{"compound": "GaZr4N3", "space_group": "P63/mmc", "method": "DFT (r2SCAN)", "mean formation energy of a set of vacancies [eV]": 1.53}
{"compound": "ScGa2 intermetallic", "space_group": "Imma", "method": "DFT (r2SCAN)", "mean formation energy of a set of vacancies [eV]": 1.22}
{"compound": "Nb2Fe3Co intermetallic", "space_group": "P6_3/mmc", "method": "DFT (r2SCAN)", "mean formation energy of a set of vacancies [eV]": 2.46}
{"compound": "Y2MnCo2 intermetallic", "space_group": "Immm", "method": "DFT (r2SCAN)", "mean formation energy of a set of vacancies [eV]": 1.55}
{"compound": "ScFe4Al8 intermetallic", "space_group": "I4/mmm", "method": "DFT (r2SCAN)", "mean formation energy of a set of vacancies [eV]": 1.94}
{"compound": "Ti2Mo3Si3 (titanium molybdenum silicide)", "space_group": "I4/m", "method": "DFT (r2SCAN)", "mean formation energy of a set of vacancies [eV]": 2.04}
{"compound": "LiMn2Ni9 intermetallic", "space_group": "P4/mmm", "method": "DFT (r2SCAN)", "mean formation energy of a set of vacancies [eV]": 1.64}
{"compound": "Co3Si2 (cobalt silicide)", "space_group": "P-3m1", "method": "DFT (r2SCAN)", "mean formation energy of a set of vacancies [eV]": 2.06}
{"compound": "Sc2W3Si4", "space_group": "Pnma", "method": "DFT (r2SCAN)", "mean formation energy of a set of vacancies [eV]": 1.76}
{"compound": "PtAg8", "space_group": "I4/mmm", "method": "DFT (r2SCAN)", "mean formation energy of a set of vacancies [eV]": 0.93}
{"compound": "LiLaBi3 intermetallic", "space_group": "Pbcm", "method": "r2SCAN+rVV10", "mean formation energy of a set of vacancies [eV]": 0.89}
{"compound": "Mo2Zn9Ga3 intermetallic", "space_group": "P-3m1", "method": "DFT (r2SCAN)", "mean formation energy of a set of vacancies [eV]": 1.11}
{"compound": "MnCoAl intermetallic", "space_group": "I4mm", "method": "DFT (r2SCAN)", "mean formation energy of a set of vacancies [eV]": 1.60}
{"compound": "SmCo2Si2 (samarium cobalt silicide)", "space_group": "I4/mmm", "method": "DFT (r2SCAN)", "mean formation energy of a set of vacancies [eV]": 2.36}
{"compound": "Sr4ZnSi3 (strontium zinc silicide)", "space_group": "Amm2", "method": "DFT (r2SCAN)", "mean formation energy of a set of vacancies [eV]": 1.47}
{"compound": "Sr2In3Al intermetallic", "space_group": "P3m1", "method": "DFT (r2SCAN)", "mean formation energy of a set of vacancies [eV]": 1.30}
{"compound": "Lu3In intermetallic", "space_group": "P6_3/mmc", "method": "DFT (r2SCAN)", "mean formation energy of a set of vacancies [eV]": 1.53}
{"compound": "HfSi2", "space_group": "P6422", "method": "DFT (r2SCAN)", "mean formation energy of a set of vacancies [eV]": 2.55}
{"compound": "Fe13Ni3 intermetallic", "space_group": "Amm2", "method": "DFT (r2SCAN)", "mean formation energy of a set of vacancies [eV]": 1.76}
{"compound": "MnCo7 intermetallic", "space_group": "Im-3m", "method": "DFT (r2SCAN)", "mean formation energy of a set of vacancies [eV]": 1.65}
{"compound": "TaNi3Pt4 intermetallic", "space_group": "I4/mmm", "method": "DFT (r2SCAN)", "mean formation energy of a set of vacancies [eV]": 1.11}
{"compound": "TaMnIr2", "space_group": "Fm-3m", "method": "DFT (r2SCAN)", "mean formation energy of a set of vacancies [eV]": 0.82}
{"compound": "HfAl2", "space_group": "Fd-3m", "method": "DFT (r2SCAN)", "mean formation energy of a set of vacancies [eV]": 1.58}
{"compound": "Zr3Ni2Zn9 intermetallic", "space_group": "Immm", "method": "DFT (r2SCAN)", "mean formation energy of a set of vacancies [eV]": 1.25}
{"compound": "ThGe (thorium germanide)", "space_group": "Pnma", "method": "DFT (r2SCAN)", "mean formation energy of a set of vacancies [eV]": 2.29}
{"compound": "CaFeSi", "space_group": "P4/nmm", "method": "DFT (r2SCAN)", "mean formation energy of a set of vacancies [eV]": 1.86}
{"compound": "MgPd2Al intermetallic", "space_group": "P4/mmm", "method": "DFT (r2SCAN)", "mean formation energy of a set of vacancies [eV]": 1.12}